Simulation summary

[r2SCAN+rVV10 on rescaled r2SCAN geometries] hafnium(IV) carbide (HfC) (space group Fm-3m), point defect Cl_i, Cl kicks out one C and occupies its site, HCl and H2 partial pressures of 1 bar each, neglecting compound formation (remark: not checked against measurements): log₁₀ ceq (dissolved Cl atoms per host atom, T = 100 °C) = -72.6, log₁₀ ceq (dissolved Cl atoms per host atom, T = 400 °C) = -42.1, log₁₀ ceq (dissolved Cl atoms per host atom, T = 800 °C) = -27.8
[PBEsol on rescaled r2SCAN geometries] zirconium boride (ZrB2) (space group P6/mmm), point defect Cl_i, Cl2 partial pressure of 1 bar, provided no compound precipitates (remark: not checked against measurements): log₁₀ ceq (dissolved Cl atoms per host atom, T = 100 °C) = -150.9, log₁₀ ceq (dissolved Cl atoms per host atom, T = 400 °C) = -85.9, log₁₀ ceq (dissolved Cl atoms per host atom, T = 800 °C) = -55.7
[r2SCAN+rVV10 on rescaled r2SCAN geometries] ditantalum carbide (Ta2C) (space group P-3m1), point defect Cl_i, Cl on the C site with the host atom pushed off it, p(Cl2) = 1 bar, assuming no compound formation (remark: not checked against measurements; the lowest interstitial has a host atom off its site, which may take a high barrier to reach; in the undisturbed crystal it would dissolve less, bind to vacancies more strongly and perhaps move faster): log₁₀ ceq (dissolved Cl atoms per host atom, T = 100 °C) = -65.5, log₁₀ ceq (dissolved Cl atoms per host atom, T = 400 °C) = -38.2, log₁₀ ceq (dissolved Cl atoms per host atom, T = 800 °C) = -25.5